Calculated properties

DFT-PBEsol predicts that a neutral Se-site vacancy (VSe) in Zn6S3Se2Te (C222) (24-atom supercell, referenced to the pure elements) has a ΔEf of 3.5 eV. TM predicts that neutral interstitial As (As_i) in Ga7P3As3Sb (Cm) (42-atom supercell, referenced to the pure elements) (remark: doubtful: it includes the strain energy of another functional's geometry) has a ΔEf of 2.3 eV. hybrid DFT (HSE06) predicts that a neutral S-on-Pb antisite (site 2 of 3) in Pb3SnSSe3 (P1) (32-atom cell, from the pure elements) has a ΔEf of 2.2 eV. DFT (r2SCAN) predicts that neutral antisite Zn on the Pd sublattice (ZnPd) in LaPdZnGe2 (I-4m2) (25-atom supercell, referenced to the pure elements) has a ΔEf of 1.1 eV. DFT (r2SCAN) predicts that a neutral H interstitial (H_i) in Sc5Ir3 (P-1) (scandium-rich, 32 atoms/cell) has a ΔEf of -0.4 eV. PET-OMat-S (machine-learned potential) predicts that neutral cerium on the iron site in CeFeSi (#129) (24-atom supercell, elemental reference states) has a ΔEf of 3.2 eV. hybrid DFT (HSE06) gives a neutral La interstitial in La2AgBi (P4/mmm) (32-atom cell, from the pure elements) (remark: doubtful: it includes the strain energy of another functional's geometry) a ΔEf of 2.5 eV. PET-OMat-S (machine-learned potential) gives a neutral La vacancy (6-fold site) in La2CN3Cl (Cmmm) (28-atom cell, from the pure elements) a ΔEf of 6.3 eV. DFT (r2SCAN) gives a neutral Ti-site vacancy (VTi) in TiPt2Al (P4/mmm) (32-atom supercell, referenced to the pure elements) a ΔEf of 2.0 eV. DFT-PBEsol gives a neutral B-site vacancy (VB) in Ti3B2 (P4/mbm) (boron-rich, 30 atoms/cell) a ΔEf of 2.9 eV. GAM predicts that a neutral Ag vacancy (site 2 of 2) in Ag2HgGeTe4 (I-4) (32-atom cell, from the pure elements) has a ΔEf of 0.7 eV. PET-MAD-S 1.6 (machine-learned potential) predicts that neutral antisite Ta on the Ti sublattice (TaTi) (next to 4 Ge and 6 Si) in Ti3TaGe2Si6 (C222) (48-atom supercell, referenced to the pure elements) has a ΔEf of 0.2 eV.